Simulation summary

Task: estimate the r²SCAN result for Mg₂SnF₆ (P3̄1m).
Answer: one-dimensional rms displacement of Mg atoms at 298 K 0.103 Å, one-dimensional rms displacement of Sn atoms at 298 K 0.109 Å and one-dimensional rms displacement of F atoms at 298 K 0.134 Å

Task: estimate the r²SCAN result for TiW₃ (Fm3̄m).
Answer: one-dimensional rms displacement of Ti atoms at 298 K 0.059 Å and one-dimensional rms displacement of W atoms at 298 K 0.052 Å